Simulation summary

1. HBr adsorbed on Si(111), with one Cl on each top Si atom, coverage 0.87 per nm², intact: HSE06-D3//r2SCAN+rVV10 (remark: not checked against measurements) adsorption energy (negative if bound) -0.18 eV
2. polar orthorhombic (Pca21) ZrO2 with Ge on 9.38% of the cation sites, stress-free, one quasi-random Zr29Ge3O64 cell, uniform polarization reversal through the tetragonal structure: HSE06 on r2SCAN+rVV10 geometries (remark: not checked against measurements; the polar phase is strongly distorted; the reversed state isn't stable) barrier to reach the tetragonal phase 1.8 meV per formula unit